Computed values

DFT-r2SCAN gives CsHfVO5 (Pna21) a mass per unit volume of 5.25 g/cm3, an energy above the lowest-energy combination of other phases of 10 meV atom⁻¹ and a cohesive energy E$_{c}$ of 6.25 eV per atom. DFT-r2SCAN gives IrOs (P4/mmm, No. 123) a net spin moment of 0.00 μB per atom. DFT-r2SCAN predicts that BNiW (C2/m, No. 12) has a volume per atom of 10.2 Å^3/atom. DFT-PBEsol predicts that N$_{4}$NaYZr$_{2}$ (R$\bar{3}$m, No. 166) has a formation enthalpy of -1.57 eV per atom. r²SCAN+rVV10 predicts that BiS$_{6}$Sb$_{3}$ (P2$_{1}$/m, No. 11) has an ε$_{static}$ (point-charge screening) of 45.9. r²SCAN+rVV10 predicts that GeLiN$_{4}$VZn (I$\bar{4}$, No. 82) has a net spin moment of 0.00 μB per atom. DFT-r2SCAN gives AlLiMgS$_{4}$Zn (Pc, No. 7) an electron density-of-states effective mass of 0.30 m_e, a density of states effective mass of holes m$_{dh}$ of 2.44 m_e, a smallest splitting between the lowest and next conduction bands near the conduction band minimum of 0.62 eV, a smallest principal value of the conduction-band effective mass tensor of 0.29 m_e, an effective electron mass m$_{n}$* in the direction of largest mass of 0.33 m_e and a magnitude of the exchange splitting of the conduction band edge of 0.00 eV. r²SCAN+rVV10 gives Ba$_{3}$O$_{3}$Pb$_{2}$ (P4/nmm, No. 129) a mass per unit volume of 7.77 g/cm3, an energy above the lowest-energy combination of other phases of 20 meV atom⁻¹, a cohesive energy E$_{c}$ of 4.78 eV per atom and a Fermi-level density of states of 0.15 per eV per atom. DFT-r2SCAN predicts that BaLa$_{2}$Mn$_{2}$O$_{7}$ (I4/mmm, No. 139) has a modulus of elasticity in shear of 78 GPa and an E of 201 GPa. r²SCAN+rVV10 gives Ca$_{7}$PbS$_{2}$Se$_{6}$ (P4/mmm, No. 123) a bulk elastic modulus of 56 GPa. r²SCAN+rVV10 gives W2As3TeSe3 (P312) a mass per unit volume of 7.22 g/cm3, an energy above the lowest-energy combination of other phases of 66 meV atom⁻¹ and a cohesive energy E$_{c}$ of 4.32 eV per atom. DFT-r2SCAN gives the (101) surface of NaSr15Ir8Ta8O48 (P1) a specific surface energy of 1.58 J/m². DFT-r2SCAN predicts that monoclinic InAlCl$_{4}$ (No. 14) has a STH level depth of 2.90 eV and a hole self-trapping energy of 1.24 eV. DFT-r2SCAN predicts that LuO(OH) (Pnma) has a volume per atom of 11.4 Å^3/atom. HISS predicts that Al$_{2}$Be$_{12}$Mg$_{3}$N$_{12}$ (P$\bar{3}$1m, No. 162) has a computed electronic band gap at the HISS level of 6.34 eV. r²SCAN+rVV10 gives BrCsSe$_{4}$Si$_{12}$Te$_{8}$Zr$_{12}$ (Cmmm, No. 65) a mass per unit volume of 5.84 g/cm3, a cohesive energy E$_{c}$ of 5.34 eV per atom and a Fermi-level density of states of 0.167 per eV per atom. r²SCAN+rVV10 predicts that a neutral Te monovacancy in As$_{2}$Ba$_{3}$InKTe$_{2}$ (P2/m, No. 10) has a vacancy-induced change in total magnetic moment of 0.95 μ_B. LAK gives MgBe7Si8P16 (P-4) a net spin moment of 0.00 μB per atom. DFT-HSE06 predicts that Ir2BiSb5 (C2/m) has a computed band gap E$_{g}$ of 0.22 eV. RPA on RPBE's orbitals, for r²SCAN's lowest face gives CaGaNi$_{2}$ (Pmma, No. 51) a surface formation energy calculated within the random-phase approximation (RPA) of 0.74 J/m². DFT-r2SCAN gives the (013) surface of Pt2Al (Pnma) a work function φ of 5.14 eV. DFT-r2SCAN predicts that interstitial H in LiMg2AlTe4 (I-4) has a binding energy E$_{b}$ of one inserted H atom of -1.62 eV, a ΔV$_{rel}$(H_i) of 17.8 Å³ and a change in total magnetic moment of the cell on adding one H atom of 1 μ_B. r²SCAN+rVV10 predicts that Ru$_{4}$SiSnTi$_{2}$ (I4$_{1}$/amd, No. 141) has a bulk elastic modulus of 249 GPa. DFT-r2SCAN predicts that the Ba$_{4}$Cu$_{4}$La$_{2}$O$_{17}$Ta$_{2}$(111) surface (P4/mmm, No. 123) has a specific surface energy of 1.15 J/m².